Simulation summary

With ωB97X-D3(BJ), we obtain for the gas-phase abstraction Ga(CH3)3 + H → Ga(CH2)(CH3)2 + H2 a charge on Ga in the first product from Hirshfeld population analysis of 0.49 e, a length of the new H-H bond in the second product of 0.76 Å and a H–H Mayer bond order (newly formed bond, second product) of 1.00.